Simulation summary

Compound, Symmetry, Case, Theory, Remark, Result
F interstitial in amorphous In-Ga-O (In:Ga = 1:5), -, "site where it relaxes to a fluoride ion in charge state -1, F coordinated to two Ga atoms at 2.08 and 2.09 Å, E_F at the CBM, relative to ½F₂", HISS, a learned potential made the glass; not checked against measurements; one site in one model; includes a lasting rearrangement of the glass, formation energy at charge -1 -4.00 eV
interface-adjacent O vacancy for o-HfO₂(100) on a-SiO₂, -, "1.8 Å into the orthorhombic HfO2 from interface 1, total charge +1, reaction: H in the O vacancy → the vacancy + H on a nearby anion", r2SCAN + transition-state theory with a kT/h prefactor, one path at one site in one model; not checked against measurements, log10 of the zero-point-energy-corrected forward reaction frequency in Hz (s⁻¹) at 125 °C -27.2; log10 of the zero-point-energy-corrected forward reaction frequency in Hz (s⁻¹) at 400 °C -10.6
"tetragonal (P42/nmc) phase of ZrO₂ doped with Gd on 12.5% of cation sites, with 3.12% of the O sites vacant for charge compensation", -, "in-plane lattice fixed to the polar phase's (001) plane at 0% biaxial strain, most stable orientation of this phase, one Zr₂₈Gd₄O₆₂ special quasirandom structure", HSE06 on r2SCAN+rVV10 geometries, "the same calculation in r2SCAN+rVV10 missed its lab check; a more distorted form of the stress-free polar phase is lower; the tetragonal cell is distorted, and is tetragonal only on average", energy relative to the polar o-phase (Pca2_1) film -21.4 meV per formula unit
MgO, Fm-3m, "Pb substituting for Mg, net charge +2 e", HSE06 (partly with r2SCAN force constants) + T-matrix, not checked against measurements; the defect's scattering is probably a little low; a charged defect's resonance can depend on the cell's size, "lowest-lying phonon scattering resonance frequency, phase-shift derived, sharp or broad 3.7 THz"
V adatom on Mo(110), -, -, r2SCAN+rVV10, this method missed its lab check on metal adatoms; functionals disagree on its spin, adsorption energy relative to the free atom (negative = bound) -4.298 eV
uncovered In₀.₅Ga₀.₅As (110) crystal face, -, "etch step *GaBr + HBr(g) → *GaBr-Br + H (on 1 As), where Br is shared with Ga (HBr splitting its H-Br bond; once the site has reacted with 1 HBr), periodic slab with a lateral area of 1.46 nm²", HSE06-D3(BJ)//r2SCAN+rVV10, not checked against measurements; a barrierless path may exist; a higher saddle may lie on the way; the alloy is an ordered stand-in; the molecule first splits at other atoms; the saddle covers only a later part of the step; the saddle covers only part of the step, E_a (reverse) 0.07 eV
"a free-standing (0001) film of 7 cation layers cut from α (corundum, R-3c) Al2O3", -, "indexed on a 4.8 × 4.8 × 13.0 Å cell, 2×2 cell, bare, doped with 1 La for Al per 78 Å² cell, dopants in the outermost cation layer", one-shot HSE06 on r2SCAN+rVV10 orbitals and geometries, not checked against measurements; the lowest empty level may be a vacuum state; the k-mesh can miss a band edge, electron affinity (EA) at the face closest to the dopants 0.72 eV; electron affinity χ on the far side of the film 2.17 eV; calculated bandgap energy (counting any surface states) 5.10 eV
"Br/Si(100)-(2×1) (1 ML, one Br per dimer atom)", -, "surface Br atom (bonded to Ga of the adsorbate; 2.7 Å above the adsorbate-free surface's top heavy atom) beside reacted GaMe3 (split into C2H6BrGa (with Br from the slab, with no bond to the surface) and CH3 (on Si)), coverage = 0.85/nm2", r2SCAN+rVV10, other products may be lower, bond length between surface Br and adsorbate Ga 2.33 angstrom